Calculated properties

1. Ba3LaFe2O9 (space group P-3m1), v_{Ba}[0] center (12-fold site), 30-site supercell: WC mean density of states in a window of roughly ±0.4 eV centred on EF 0.299 states/eV per atom, degree of spin polarisation around EF -53.71 %, total spin magnetic moment of the cell 12.09 Bohr magnetons, largest atomic spin magnetic moment 2.290 Bohr magnetons
2. MgLa2YCo (space group P4/mmm): DFT (PBEsol) mean density of states in a window of roughly ±0.4 eV centred on EF 1.157 states/eV per atom